Simulation summary

| formula | symmetry | functional | shear modulus μ [GPa] | E [GPa] |
|---|---|---|---|---|
| Mg29Zn8Sc2O40 | Pmm2 | DFT-r2SCAN | 117 | 284 |
| Zr36SiO36 | Cm | DFT-PBEsol | 112 | 284 |
| PoTe2 | P-3m1 | r²SCAN+D4 | 14 | 36 |
| Mn5Ge | Cmmm | DFT-r2SCAN | 51 | 123 |